Simulation summary

Within r2SCAN, ordered InGa$_{0.5}$Al$_{0.5}$S$_3$ [No. 187] is found to have a bulk modulus of 85 GPa.

Li$_2$TaAsO$_6$ [No. 83] was studied in PBE, where its bulk modulus equals 163 GPa.

PbGeCl4 [R-3m] was studied in PET-OMat-S (machine-learned potential), where its bulk modulus equals 40 GPa.

LiAg$_2$ [No. 10] was studied in SevenNet-l3i5 (machine-learned potential), where its bulk modulus equals 57 GPa.

Ga2AsSb [R3m] (on the lattice of In2AsSb) was studied in PET-MAD-S 1.6 (machine-learned potential), where its bulk modulus equals 24 GPa.

Within EAM (force field), Fe$_2$PtNi [No. 65] is found to have a bulk modulus of 172 GPa.

Within MACE-MPA-0 (machine-learned potential), Sc$_2$Hf$_3$C$_4$N [No. 160] is found to have a bulk modulus of 216 GPa.

Within PBEsol, Tl$_2$AgTiF$_6$ [No. 225] is found to have a bulk modulus of 36 GPa.